Computed values

compound; symmetry; case; theory; remark; result
ZnAlAsSe; R3m; -1.5% biaxial strain in the (0001) plane, other dimensions held; GW (G0W0@r2SCAN); -; calculated minimum direct energy gap 2.798 eV
Ca4MgTe5; Immm; -; GGA-PBEsol; -; "transverse wave speed cT in a polycrystalline solid 2.378 km s⁻¹; elastic-constant Debye temperature TD 252.6 K"
hafnium platinum silicide (HfPt2Si2); I4/mmm; -; HSE; -; atomic volume 15.9 Å³/atom
lithium yttrium chloride (LiYCl4); C2/m; -; DD-r2SCANH+SOC; -; calculated band gap 7.10 eV
Cu2SnS3; Cc; at 9 GPa; r²SCAN; doubtful: the gap is so narrow that the bands may be crossed or inverted; calculated minimum direct energy gap 0.078 eV
ordered Sr0.75Ca1.25As; C2; +3.38% shear strain between [010] and [001]; MACE-MPA-0+D3(BJ) (machine-learned potential); -; "total energy per atom referenced to zero strain 2.620 meV atom⁻¹; shear stress component 0.865 GPa"
BeZnS2; I-42d; -; GGA-PBEsol; -; "hole effective mass mh* harmonically averaged over directions 0.592 m₀; Voigt–Reuss–Hill shear modulus 47.95 GPa; polycrystalline Young's modulus (Hill) 121.7 GPa; C11 132.7 GPa; C12 67.00 GPa"
lithium niobite (LiNbO2); -; -; r2SCAN+D3(BJ)-ATM; -; "lowest optical-branch frequency at the BZ center (negative for an imaginary mode) 74.07 cm-1; direction-averaged optical dielectric constant 8.264; n∞ (orientational average) 2.875"
gold tin antimonide (Au2SnSb2); R-3m; -; r²SCAN; -; density of states within about 0.2 eV of the Fermi energy 0.450 states/eV per atom
HfSn2GeO8; Cmm2; -; r²SCAN; -; "density 7.420 g/cm³; nearest-neighbor distance averaged over all atoms 1.968 Å; unit cell dimension a 6.621 Å; lattice parameter b 6.662 Å; lattice parameter c 6.256 Å; average distance from the Sn site to its 6 nearest neighbors 2.065 Å"
rubidium lithium arsenide (RbLi2As); R3m; -; LC-ωPBE; -; calculated band gap 4.78 eV
strontium lutetium tungsten oxide (Sr2LuWO6); C2/m; -; r²SCAN; without LO-TO splitting; top zone-centre optical mode 811 cm-1